Calculated properties

Task: estimate the r2SCAN result for Ag2MnSnS4 (space group I-4).
Answer: maximum local spin moment 4.312 μ_B

Task: estimate the DD-r2SCANH result for Pb substituting for Al in Al2O3 (space group Pbcn) (1 in 16) (remark: doubtful: differences from other cells or methods may come from unequal k-meshes, smearings or other settings).
Answer: maximum local spin moment 0.242 μ_B

Q: What does r2SCAN+rVV10 give for rhombohedral CuFeO₃ (space group R3̄, No. 148) (remark: not the ground state)?
A: The maximum local spin moment is 1.860 μ_B.

Q: What does PBEsol give for the (100) face of monoclinic AgFe₂Pd₈ (space group C2/m, No. 12) (13.2 Å thick film) (remark: doubtful: the result may have an error that comes from the set-up or the analysis)?
A: The maximum local spin moment is 3.405 μ_B.